First-principles data

compound; symmetry; theory; optical absorption per unit volume of a small spherical particle in water between 400 and 700 nm [μm²/μm³]; optical absorption per unit volume of a small spherical particle in water between 700 and 1350 nm [μm²/μm³]
Sc4NiRh; C2/c; r2SCAN; 17; 6.7
Hf2BiP; R3m; r2SCAN; 13; 4.7
Y3Cu3Si; C2/m; r2SCAN; 24; 6.2
Y2NiCu3; Pmm2; r2SCAN; 21; 4.7
Ca2Ni2Ga3; C2/m; r2SCAN; 20; 7.1
TaVWMo; F-43m; r2SCAN; 11; 4.6
Ba2NiRhSn4; Amm2; r2SCAN; 17; 9.5
Sr2Pd6AuSb; C2/m; r2SCAN; 20; 6.0
La2InSn9; P4/mmm; r2SCAN; 9.6; 1.6
HfWZn4; F-43m; r2SCAN; 12; 5.7
Sc4C2TeSe; P-6m2; r2SCAN; 13; 6.6
Sc2Pd2Ga; C2/c; r2SCAN; 20; 5.3
Sr3Cu4Ag2; C2/m; r2SCAN; 27; 9.3
Ta5Nb5Mo2; C2/m; r2SCAN; 13; 4.8
YPdPtAl; P63mc; r2SCAN; 25; 4.8
Co4Ni; Immm; r2SCAN; 14; 3.5
Ti2Co2RhIrSi2; P-4m2; r2SCAN; 5.3; 1.7
SrPd2Zn2; I4/mmm; r2SCAN; 30; 4.0
Ca2Pt3InAl4; P-4m2; r2SCAN; 28; 4.4
Pd2CuAg6; C2/m; r2SCAN; 27; 4.3
Ti2O; Pnnm; r2SCAN; 12; 4.4
Y4SnTe2S; Imma; r²SCAN+rVV10; 18; 12
BaAu2Zn6; P4/mmm; r2SCAN; 10; 3.2
NiPt; P4/nmm; r2SCAN; 15; 2.6
Cs3Ag2Br6; I4/mmm; r²SCAN+rVV10; 3.5; 7.7
Sr2Pd4CuSn3; P-4m2; r2SCAN; 33; 5.4
MgZrPdAu; F-43m; r2SCAN; 24; 8.0
Ca2Pt2Zn3Ga; Cm; r2SCAN; 23; 4.6
La2Ni2Pd; P4/mbm; r2SCAN; 16; 5.2
AgMgTe2; Amm2; r²SCAN+rVV10; 17; 9.3
SrPtBi3; Pmn21; r²SCAN+rVV10; 15; 6.2
Sr2Pd3In2; C2/m; r2SCAN; 28; 5.4